Calculated properties

Compound	Space group	Functional	Mixing energy relative to PbCd₃S₄ and PbCd₃Se₄ in the Cm structure [meV atom⁻¹]
Cd₃PbSe₃S	#8	HSE06	-4.642